DFT results

ωB97M-V/SMD//B3LYP-D4 with no outer waters gives aqueous [Ni(H2O)6]³⁺ (octahedral, doublet) a smallest Wiberg bond order among the Ni–OH2 bonds of 0.21 and a max. WBI(Ni–OH2) of 0.37.